Within GLLB-SC, ilmenite SnZnO3 (+3% equibiaxial strain in (0001), other strain components zero) is found to have a m_e* of 0.23 m₀.